DFT results

Crystal, Symmetry, Case, Theory, Remark, Result, measured
Fe₈Ga, #139, -, BEEF-vdW, -, calculated band-gap energy 0.00 eV, -
silicon, -, "(311) facet, 16.4 Å film, hydrogen-capped", HISS, -, calculated band-gap energy 1.79 eV, "bulk Si (diamond structure, Fd-3m): band gap = 1.1 eV (0 K)"
HfZrBi, Pnma, "(100) surface, 11.2 Å film", DFT-HSE06, -, DOS within ~0.2 eV of E_F 0.671 states/eV per atom, -
BaCa4Mg, P4/mmm, "Pb substituting for Mg, 1 in 4", r²SCAN-L, doubtful: it includes the strain energy of another functional's geometry, ΔE_sub -1.32 eV, -
TaPd, #129, -, r²SCAN+SOC, -, DOS within ~0.2 eV of E_F 0.520 states/eV per atom; avg. Fermi velocity v_F 4.917 10⁵ m/s, -
zirconium monotelluride, -, "Cl_Te in a sheet, 1 in 18", SevenNet-l3i5 (machine-learned potential), -, ΔE_sub -0.69 eV, -
YSc3Al2N6, C2/m, "neutral Sc vacancy (site 1 of 2), 36-atom cell, from the pure elements", SevenNet-l3i5 (machine-learned potential), -, E_f 8.45 eV, -
Pd₂Sn₄Sb, #166, -, DFT-HSE06, -, DOS within ~0.4 eV of E_F 0.414 states/eV per atom, -
Rb₃FeO₃, #12, "Ni_Fe, 1 in 4", vdW-DF-cx, doubtful: it includes the strain energy of another functional's geometry, ΔE_sub 1.93 eV, -
Hf₃Zr₃FeBi₂, #157, "Sc_Zr, 1 in 9", DFT-PBEsol, -, ΔE_sub -0.18 eV, -
SrAl₂Se₂Te₂, #66, "neutral Se_Te, 28-atom cell, from the pure elements", DFT (LDA), doubtful: it includes the strain energy of another functional's geometry, E_f -0.63 eV, -
MnPt₇Si₂, #139, -, PET-OMat-S (machine-learned potential), not the ground state, incompressibility 199 GPa, -
Ti₄CuAl, #123, "neutral V_Cu, 24-atom cell", MS0, "doubtful: the average over energy may be far from the value at the Fermi level itself, and can even change the other way", DOS within ~0.4 eV of E_F 0.889 states/eV per atom, -
Cs2UBr6, Fm-3m, "neutral Cs vacancy, 36-atom cell", DFT-HSE06, doubtful, calculated largest gap near E_F 1.040 eV, -
NbW₃S₃Se₅, #6, "neutral V_S (site 3 of 3), 24-atom cell, from the pure elements", r²SCAN+SOC, doubtful: it includes the strain energy of another functional's geometry, E_f 3.54 eV, -
RhTeS₂, #166, "(112̄0) facet, 8.8 Å film", DFT-HSE06, doubtful: it includes the strain energy of another functional's geometry, surface energy γ 0.62 J/m^2, -
VW8, I4/mmm, "(110) surface, 19.9 Å film", r²SCAN+rVV10, -, surface energy γ 3.86 J/m^2, -
ScPd₄As₂, #136, "P_As, 1 in 8", DFT-PBEsol, -, ΔE_sub -0.57 eV, -
In3Ga2PSb4, Imm2, -, PET-MAD-S 1.6 (machine-learned potential), -, formation energy from the elements -0.22 eV/atom, -
InAl₃N₃P, #6, "neutral V_Al (site 1 of 3), 32-atom cell", DFT-HSE06, -, calculated largest gap near E_F 0.468 eV; calculated highest occupied to lowest unoccupied eigenvalue gap 0.234 eV; total spin moment m_s of the cell 1 Bohr magnetons; maximum site-projected spin moment 0.551 Bohr magnetons, -
YFe₄Sn₆, -, "film with its surfaces parallel to the (001) planes, about 9 Å thick (on the ordered crystal's own axes), with Si for the outermost Sn", HISS, -, total magnetic moment per atom 0.91 μ_B/atom, -
Sc₃Ir₂Cu, #123, -, DFT-PBEsol, -, average volume per atom 16.4 A^3/atom, -
Zr2ZnIn, Pmmm, "(110) surface, 9.9 Å film", DFT-r2SCAN, -, DOS within ~0.2 eV of E_F 0.983 states/eV per atom, -
LaPdCd, #157, "Li_Pd (next to 3 Cd and 6 La), 1 in 9", DFT-r2SCAN, -, DOS within ~0.4 eV of E_F 0.710 states/eV per atom, -